DFT results

At the r²SCAN+rVV10 level, glassy Hf0.91La0.09O1.96 (remark: a learned potential made the glass) shows a ρ of 9.169 g cm⁻³, an E-modulus of 145.544 GPa, an average coordination number of the cations of 6.535, an average distance between bonded atoms of 2.150 Å and a formation energy per atom (E_form) of -3.750 eV atom⁻¹.
At the r²SCAN+rVV10 level, glassy silicon boron oxynitride (B/(Si+B) = 0.09, N/(N+O) = 0.85) (remark: a learned potential made the glass) shows an electronic dielectric constant of 3.82 and an ε_static of 7.72.
At the r²SCAN+rVV10 level, glassy Sn0.8In0.14Si0.06O1.93 (remark: a learned potential made the glass; this method failed its lab check; its conductivities tend to be low) shows an Allen-Feldman thermal conductivity at 300 K of 0.763 W/(m K) and a coefficient of thermal diffusivity at 300 K of 0.319 mm²/s.
According to HSE, a Br interstitial in glassy Ti–O (33.3 at.% Ti and 66.7 at.% O) (arithmetic mean over sites) (remark: this method failed its lab check; a learned potential made the glass) has an Anderson effective correlation energy U for the 0 charge state of -1.31 eV.
According to r²SCAN+rVV10, glassy In0.92Hf0.08O1.54 (remark: a learned potential made the glass) has a vibrational specific heat (harmonic, T = 500 K) of 0.400 J/(g K) and a vibrational specific heat (harmonic, T = 600 K) of 0.411 J/(g K).
At the r²SCAN+rVV10 level, glassy silicon strontium aluminum oxynitride (Sr/(Si+Sr+Al) = 0.24, Al/(Si+Sr+Al) = 0.06, N/(N+O) = 0.68) (remark: a learned potential made the glass) shows a ρ of 3.32 g cm⁻³.
At the r²SCAN with HSE06's shift level, glassy Al0.48Si0.24B0.19Zr0.09O1.665 (remark: a learned potential made the glass) shows a calculated E_g (Tauc) of 5.621 eV and a n at 633 nm of 1.643.
According to r²SCAN, a Ge dopant on a Nb site in glassy Nb–O (28.6 at.% Nb and 71.4 at.% O) (mean over sites, Fermi level at the valence band's top, against Ge and bcc Nb) (remark: the same calculation in HSE06 failed its lab check; a learned potential made the glass) has a formation energy of the 0 charge state of 6.11 eV, a formation energy of the -1 charge state of 6.47 eV, a formation energy of the -2 charge state of 9.64 eV and a formation energy of the -3 charge state of 12.67 eV.
According to r²SCAN+rVV10, glassy Si0.7B0.25Zr0.05O1.875 (remark: a learned potential made the glass) has a vibrational specific heat (harmonic, T = 500 K) of 0.967 J/(g K) and a vibrational specific heat (harmonic, T = 600 K) of 1.04 J/(g K).
At the r²SCAN+rVV10 level, glassy In0.74Hf0.21Sn0.05O1.63 (remark: a learned potential made the glass; this method failed its lab check; its conductivities tend to be low) shows a vibrational thermal conductivity at 100 K in the Allen–Feldman model of 0.432 W/(m K), a vibrational thermal conductivity at 150 K in the Allen–Feldman model of 0.575 W/(m K), a vibrational thermal conductivity at 200 K in the Allen–Feldman model of 0.677 W/(m K), a vibrational thermal conductivity at 250 K in the Allen–Feldman model of 0.748 W/(m K), a vibrational thermal conductivity at 400 K in the Allen–Feldman model of 0.857 W/(m K) and a vibrational thermal conductivity at 500 K in the Allen–Feldman model of 0.889 W/(m K).
According to r²SCAN+rVV10, amorphous Zr67Al33 oxide (remark: a learned potential made the glass) has a vibrational specific heat (harmonic, T = 100 K) of 0.182 J/(g K), a vibrational specific heat (harmonic, T = 150 K) of 0.297 J/(g K), a vibrational specific heat (harmonic, T = 200 K) of 0.391 J/(g K), a vibrational specific heat (harmonic, T = 250 K) of 0.463 J/(g K), a vibrational specific heat (harmonic, T = 300 K) of 0.516 J/(g K) and a vibrational specific heat (harmonic, T = 400 K) of 0.585 J/(g K).
At the r²SCAN+rVV10 level, glassy Si0.79Al0.21O1.9 (remark: a learned potential made the glass) shows a Cahill-Pohl minimum thermal conductivity at 300 K of 1.1 W/(m K), a high-temperature k_min from the Cahill model of 1.2 W/(m K), a longitudinal acoustic (LA) sound velocity v_LA of 5.96 km/s and a shear wave velocity of 3.52 km/s.
According to HSE, Ce on Si's site in amorphous HfSiO4 (mean over sites) (remark: this method missed its lab check; a learned potential made the glass; only 3 of 6 sites gave a value) has an E_vert(+1→0) referenced to the valence band maximum of 2.70 eV and an E_CBM − ε_vert(+1→0) of 3.19 eV.
According to r²SCAN+rVV10, glassy Zn0.77Ge0.13Si0.1O1.23 (remark: a learned potential made the glass; this method failed its lab check; its conductivities tend to be low) has a vibrational thermal conductivity at 100 K in the Allen–Feldman model of 0.442 W/(m K), a vibrational thermal conductivity at 150 K in the Allen–Feldman model of 0.558 W/(m K), a vibrational thermal conductivity at 200 K in the Allen–Feldman model of 0.632 W/(m K), a vibrational thermal conductivity at 250 K in the Allen–Feldman model of 0.680 W/(m K), a vibrational thermal conductivity at 400 K in the Allen–Feldman model of 0.753 W/(m K) and a vibrational thermal conductivity at 500 K in the Allen–Feldman model of 0.775 W/(m K).
At the r²SCAN+rVV10 level, glassy Ge0.41S0.59 (remark: a learned potential made the glass) shows a ρ of 3.17 g cm⁻³.
According to r²SCAN+rVV10, glassy B0.2C0.63N0.17 (density 2.877 g/cm³) (remark: a learned potential made the glass; this method failed its lab check; its conductivities tend to be low) has a vibrational thermal conductivity at 100 K in the Allen–Feldman model of 0.449 W/(m K), a vibrational thermal conductivity at 150 K in the Allen–Feldman model of 0.860 W/(m K), a vibrational thermal conductivity at 200 K in the Allen–Feldman model of 1.28 W/(m K), a vibrational thermal conductivity at 250 K in the Allen–Feldman model of 1.66 W/(m K), a vibrational thermal conductivity at 400 K in the Allen–Feldman model of 2.48 W/(m K) and a vibrational thermal conductivity at 500 K in the Allen–Feldman model of 2.80 W/(m K).